Simulation summary

vdW-DF2 predicts that Au4 La1 Pd1 (space group F-43m) (remark: doubtful: it includes the strain energy of another functional's geometry) has an E_f of -0.38 eV atom⁻¹.
DFT-PBEsol predicts that Rb2PbZnF6 (space group Fm-3m) has a bulk modulus K of 60 GPa.
DFT (r2SCAN) gives Mo1 Nb3 (space group Fm-3m) a calculated density of 9.006 g/cm³, an average nearest-neighbor distance of 2.820 Å, a length of lattice vector a of 6.513 Å and an average distance from the Mo site to its 8 nearest neighbors of 2.820 Å.
DFT-PBEsol predicts that Al2 Ga1 P3 (space group P3m1) (biaxially strained by -3.6% in the (0001) plane) has an energy relative to the unstrained structure of 33.50 meV atom⁻¹ and an average in-plane stress (tensile positive) of -7.585 GPa.
hybrid DFT (HSE06) predicts that Ge1 Ir1 Mo1 (space group F-43m) (fixed TiIrGe cell) has a DOS near EF (about ±0.2 eV) of 0.717 states/eV per atom and a Fermi-surface average of vF of 3.931 10⁵ m/s.
DFT-PBEsol predicts that L12 TiCo3 (biaxially strained by -1.2% in the (110) plane) (remark: doubtful: the cells may be in different spin or electronic states, so their differences needn't come from the stated change) has a DOS near EF (about ±0.2 eV) of 1.318 states/eV per atom, a Fermi-surface average of vF of 2.443 10⁵ m/s, a spin polarization near the Fermi level of -17.26 %, an energy relative to the unstrained structure of -2.929 meV atom⁻¹ and an average in-plane stress (tensile positive) of -3.052 GPa.
DFT (r2SCAN) predicts that Bi1 In1 O2 (space group P6_3/mmc) (biaxially strained by -3.6% in the (11-20) plane) has an out-of-plane strain ε⊥ for the (11-20) orientation of 3.653 %.
r²SCAN+rVV10 gives Pd1 Rh1 Sc2 (space group P4/mmm) an E_f of -1.00 eV atom⁻¹.
DFT-PBEsol gives Ge2 S7 Sc2 (space group C2/m) a minimum optical phonon frequency ω_min at the Γ point (imaginary modes negative) of -178.9 1/cm.
MVS predicts that Tl2GeCl5Br (space group I4mm) has a harmonic average of the effective mass of holes over crystal directions of 0.868 m0.
DFT (r2SCAN) gives In4 Lu1 S8 Sc1 (space group C2/m) (biaxially strained by -3% in the (010) plane) a minimum optical phonon frequency ω_min at the Γ point (imaginary modes negative) of 50.38 1/cm.
DFT (r2SCAN) predicts that Mo5 Ta3 (space group Im-3m) has a bulk resistivity at room temperature of 4.6 μΩ·cm.
HSE06+BSE predicts that w-boron nitride (space group P6_3mc) (uniaxial strain ε = +2.4% along [1-100]) has an index of refraction at 589 nm (excitons included) of 2.200. Experimentally, unstrained BN (phase not stated) has a refractive index of 2.07 (at 1.22e+06 nm, millimetre-wave).
PET-MAD-S 1.6 (machine-learned potential) predicts that As1 B3 P1 Sb1 (space group P3m1) (biaxially strained by -0.75% in the (0001) plane) (remark: without LO-TO splitting) has a top zone-centre optical mode of 799 1/cm.
DFT (r2SCAN) predicts that CuAu2AsSe4 (space group I-42m) has a volume of 24.2 Å^3/atom.
hybrid DFT (HSE06) predicts that Hg2 Mg1 Se3 (space group Cm) has an ω_max(Γ) of the simulation cell of 279.5 1/cm.